DFT results

Y6ZrO12 (R-3)
functional: r2SCAN
Vzz at the Y nucleus: 4.99 ×10²¹ V/m²
(Vxx − Vyy)/Vzz at the Y site: 0.80
Vzz at the Zr nucleus: 14.3 ×10²¹ V/m²
(Vxx − Vyy)/Vzz at the Zr site: 0.22
magnitude of e²qQ/h at the Zr site: 61.0 MHz
highest-frequency Zr NQR line: 18.1 MHz

tetragonal CoTiTaO₆ (P4₂nm)
functional: r²SCAN+U
shortest Co–O distance: 1.92 angstrom
shortest Ti–O distance: 1.93 angstrom
shortest Ta–O distance: 1.97 angstrom

tetragonal PdTl₂ (I4/mcm)
functional: r2SCAN
unscreened Drude plasma frequency ħω_p: 5.13 eV
lowest bare plasma energy over all polarisations: 4.41 eV
lowest plasmon excitation energy: 11.10 eV
−ε1/ε2 at 633 nm: 1.0
solar energy absorption of an opaque layer: 29 %
daylight transmittance of a 10 nm film: 27 %

hexagonal ZrNiGa (P6̄2m)
functional: r2SCAN
magnitude of e²qQ/h at the Ga site: 11.4 MHz
highest-frequency Ga NQR line: 6.20 MHz